DFT results

formula  system  method  remark  ground-state partial charge on C from Bader analysis [e]  Bader charge of C with the core hole (hole charge included) [e]  screening electrons gained by the adsorbate with the core hole (Bader count, which overstates charge transfer)
SiO2(101) (α-cristobalite, single SiOH: 4.9 nm⁻²)  C atom (in C2H5Cl3Mo; bonded to 2 H, C and Mo) of the adsorbed product of the step O-MoCl4* + BEt3 → O-MoEtCl3* + BEt2Cl (earlier: MoCl5 binds at O-H and loses Cl as HCl), surface coverage 0.61 nm⁻²  r2SCAN on r2SCAN+rVV10 geometries  the product may have lower forms  -0.23  -1.14  0.18